Computed values

According to r²SCAN, Co2 Fe1 Ti1 (P4/mmm) has a nearest neighbours (Fe–Co) of 2.48 Å and a nearest neighbours (Ti–Co) of 2.57 Å.
According to r²SCAN, ordered Ba$_{0.8}$Sr$_{0.2}$Ag (P4/mmm) has a nearest neighbours (Sr–Ag) of 3.37 Å and a nearest neighbours (Ba–Ag) of 3.52 Å.